First-principles data

Nb₃B₄ (#71), biaxially strained by +2% in the (100) plane by MS0 -> density of states within about 0.2 eV of the Fermi level 0.306 states/eV per atom
V₂TiC₂ (#71) by r²SCAN-L -> density of states within about 0.2 eV of the Fermi level 0.415 states/eV per atom
Pt₆CrNb (#123) by MVS -> density of states within about 0.2 eV of the Fermi level 0.716 states/eV per atom, spin polarisation near the Fermi level 43.67 %, largest spin moment on one atom 3.612 μB
NbHfSe₂Te₂ (#12), biaxially strained by -0.5% in the (100) plane by HSE06 -> density of states within about 0.2 eV of the Fermi level 0.335 states/eV per atom